ternary skutterudite Rh₂Ge₃S₃
functional: r²SCAN
effective mass of conduction electrons within the a–b plane: 1.5 mₑ
m_e* along c: 1.3 mₑ

C₁₄H₁₄OSe (P-1, no. 2)
functional: r2SCAN+rVV10
conduction-band effective mass at 14° to the b direction: 2.0 mₑ
effective mass of electrons at an angle of 15° to the normal of the (100) plane: 6.6 mₑ
electron m* at 8° relative to the c axis: 16 mₑ

MnO₂ (manganese dioxide) (R-3m, no. 166)
functional: r2SCAN+U+rVV10
effective mass of conduction electrons within the a–b plane: 0.85 mₑ
m_e* along c: 1.4 mₑ

InKCs₂As₂ (Ibam, no. 72)
functional: r2SCAN+rVV10
m_e* along c: 0.18 mₑ
effective mass of electrons along the crystallographic a axis: 0.18 mₑ
effective electron mass in the b direction: 0.23 mₑ

Rb₃OCl (Pnma, no. 62)
functional: r2SCAN+rVV10
effective mass of electrons along the crystallographic a axis: 0.39 mₑ
m_e* along c: 0.40 mₑ
effective electron mass in the b direction: 0.40 mₑ

C₃₀H₃₂Cl₂Cu₂N₆O₂S₂ (C2/m, no. 12)
functional: r2SCAN+rVV10
electron m* at 7° relative to the c axis: 2.6 mₑ
effective mass of electrons at an angle of 7° to the normal of the (100) plane: 22 mₑ
effective electron mass in the b direction: 35 mₑ

Am₂Cs₅S₄ICl₈ (Immm, no. 71)
functional: r2SCAN+rVV10
m_e* along c: 27 mₑ

CrGaTe₃ (P2₁/m, no. 11)
functional: r2SCAN+rVV10
effective electron mass in the b direction: 0.91 mₑ
effective mass of electrons at an angle of 7° to the normal of the (100) plane: 1.8 mₑ
electron m* at 7° relative to the c axis: 6.4 mₑ

CoCuKBr₅ (C2/c, no. 15)
functional: r2SCAN+U+rVV10
m_e* along c: 2.5 mₑ

FrClO4 (P42/nmc)
functional: r²SCAN
effective mass of conduction electrons within the a–b plane: 0.51 mₑ
m_e* along c: 0.53 mₑ

UY₃Na₃S₈ (R-3m, no. 166)
functional: r²SCAN
effective mass of conduction electrons within the a–b plane: 7.5 mₑ

Ag₃SbO₄ (P4₁22, no. 91)
functional: r²SCAN
effective mass of conduction electrons within the a–b plane: 0.44 mₑ
m_e* along c: 0.33 mₑ